Computed values

Compound	Symmetry	System	Theory	Remark	Result
L12 Zr3Al	-	-	LAK	not checked against measurements	ρ₀λ figure of merit in the constant-mean-free-path approximation 14.4 ×10⁻¹⁶ Ω m²
bare tungsten(110)	-	reaction MoO2Cl2 → MoO2Cl* + Cl* at a full inhibitor layer of 3-hexyne (bound by hexyne → C6H9* + ½ H2; 3.4 per nm²), less one molecule per cell,, 1.48 nm² cell, gas at 10 Pa	transition-state theory on optB88-vdW//r2SCAN+rVV10	not checked against measurements; an unconfirmed saddle; with estimated vibrations	log10 of the rate constant from the adsorbed state in s⁻¹ at 400 °C 10.4
SiF4* on Si-terminated NbSi2(10-12)	-	-	r2SCAN+rVV10//rev-vdW-DF2	the same calculation in rev-vdW-DF2 missed its lab check	E_ads (negative if bound) -0.26 eV; formation energy taking HF(g), SiH4(g) and H2(g) as reference states -5.80 eV
hydroxylated α-Al2O3(0001) with a bridging OH density of 15.3 nm⁻²	-	band of the O-H stretch of hydrogen-bonded OH bonded to two Al (the higher in wavenumber of 2 such; one mode per cell) at the reacting site after the step O-H* + SiMe3(NMe2) → O-SiMe3* + HNMe2, 1.4 nm² cell	r2SCAN+rVV10	not checked against measurements; the product may have lower forms	integrated IR absorption intensity per cell, polarised along the surface normal 1.2 km/mol
gas-phase dissociation SnF4(SMe2) → SnF3(SMe2) + F	-	-	r2SCAN-D4//ωB97X-D3(BJ)	not checked against measurements	bond dissociation energy at 0 K 4.62 eV
diffusion of the Cu vacancy along the (101)[010] symmetric tilt grain boundary in θ-CuAl2	-	-	r2SCAN meta-GGA	not checked against measurements; a lower structure of the clean boundary exists	migration barrier Em, [010] direction 1.08 eV; migration barrier Em, [-101] direction 1.08 eV; excess migration barrier over bulk for the easiest direction 0.25 eV; migration barrier in the easiest direction minus the bulk's, plus the segregation energy 0.17 eV
bixbyite diindium trioxide	Ia-3	H–Al complex (H_i–Al_In), charge +1, C1 symmetry, local vibrational mode: the 3rd highest of 4, a bend or wag of H across its bond to O	PBEsol at r2SCAN's lattice	-	harmonic vibrational frequency 837 1/cm
gaseous ZrI2	-	name: zirconium diiodide	r2SCAN-D4//ωB97X-D3(BJ)	not checked against measurements; a ground state's spin is unsure	electron affinity (adiabatic) 1.51 eV
h-boron nitride	-	Pd substituting for B, in the growth that favours it most, with chemical potentials relative to the elements of 0 eV for Pd and -1.77 eV for B	r2SCAN+rVV10 with HSE06 band edges	not converged with the cell's size; not checked against measurements	formation energy (charge +1, Fermi level at VBM) 5.36 eV; formation energy (charge 0, Fermi level at VBM) 6.90 eV; formation energy (charge -1, Fermi level at VBM) 9.90 eV; formation energy (charge -2, Fermi level at VBM) 14.31 eV; formation energy (EF = Eg/2) 6.90 eV
β-trisilicon tetranitride	P6_3/m	Re substituting for Si	r2SCAN with HSE06 band edges	-	highest thermodynamically stable charge state 2 e; lowest stable defect charge state -4 e
bilayer of H-MoSTe (Te-Mo-S from the bottom) on MoSe2 midway between AbA BaB and AbA CbC stacking	-	sites lettered from the bottom, anions in capitals, strained to a common lattice	HSE06-D3(BJ) on r2SCAN+rVV10 geometries	not checked against measurements	potential step (top vacuum minus bottom vacuum) -1494.4 mV
*NHN → *NH + *N over Rh(211)	-	-	RPBE//rev-vdW-DF2	not checked against measurements	reaction energy relative to isolated adsorbed species, without coadsorbate interactions -1.03 eV
wurtzite AlN	P63mc	Si on N's site, charge 0, spin 1/2, about C1 symmetry, nucleus: N with 4 Al at 1.88 to 1.91 Å, 3.13 Å from the atom with the most spin, mean of 2 alike	r2SCAN on HSE06 geometries	in a test radical the isotropic part was over 25% off the all-electron value	isotropic ¹⁴N hfcc 15.6 MHz; ¹⁴N dipolar HFCC A_dip (A∥ = A_iso + 2A_dip) 3.91 MHz
short-circuited W(110)/Pca2_1-Hf0.5Zr0.5O2(001)/W(110) heterostructure	-	8 cation planes thick, ordered alloy, bcc W strained to fit the film, abrupt single-domain model, polarization counted from cubic fluorite, with 1 O removed for each outermost cation at its top interface, polarized toward the top interface	r2SCAN+rVV10	the same calculation in HSE06 missed its lab check	EC − EF at the interface that the polarisation points away from 1.37 eV; n-type Schottky barrier with polarisation pointing towards the interface 0.48 eV; hole barrier Φh at the interface with negative bound polarization charge 3.20 eV; Φp (P pointing toward the interface) 4.10 eV
C	Fd-3m	Sn on C's site at the coherent twin boundary on (111), charge 0	PBEsol on r2SCAN geometries	not checked against measurements	segregation energy at the site closest to the fault plane (negative = bound) -0.470 eV
dissociation of SiHN(C(CH3)(NCH3))(CH3)* into Me-amd* and SiH* on the Si-terminated (011) surface of MnP-type RhSi (axes b < a < c)	-	Me-amd: N,N'-dimethylacetamidinate	harmonic transition-state theory on optB88-vdW//rev-vdW-DF2	the same calculation in rev-vdW-DF2 missed its lab check on barriers; the saddle has no imaginary mode on a rigid slab	log10 of the forward rate coefficient in s⁻¹ at 200 °C 4.4; log10 of the forward rate coefficient in s⁻¹ at 300 °C 5.8; log10 of the forward rate coefficient in s⁻¹ at 400 °C 6.8; 300 °C reverse rate constant per site at unit coverages, log10(k/s⁻¹) 8.3